Formula  Symmetry  measured  Theory  Calculated smallest direct band-gap energy E_g,dir [eV]  Calculated band gap in the presence of spin-orbit coupling [eV]
α-AgSbS2  C2/c  band gap = 1.7 eV (miargyrite)  HSE06 hybrid DFT  2.28  2.09
Hg3SeS2  #5  -  HSE06 hybrid DFT  2.09  2.08